Calculated properties

compound; symmetry; case; theory; calculated bandgap energy [eV]
ordered Zr0.2Ti0.8Se2; P-3m1; pressure: 3 GPa; r²SCAN+rVV10; 0.0